First-principles data

Crystal	Case	Theory	Remark	Result
V_O–NH complex near the a-SiO₂/β-Ga₂O₃(-201) interface	β-Ga₂O₃, d = 1.0 Å from interface 1	TASK	one site in one model; a metastable level in HSE06; the passivant doesn't stay bonded at the defect; the same calculation in HSE06 missed its lab check	transition level above valence band of β-Ga2O3 (+4/+3) 0.00 eV; transition level above valence band of β-Ga2O3 (+3/+2) 0.66 eV; transition level above valence band of β-Ga2O3 (+1/0) 0.45 eV
N on O's site near the interface of amorphous Al2O3 on β-Ga2O3(-201)	5.9 Å into the β-Ga2O3 from interface 1	HSE06	one site in one model; this method missed its lab check	transition level above valence band of β-Ga2O3 (+1/0) 1.09 eV; transition level above valence band of β-Ga2O3 (0/-1) 1.67 eV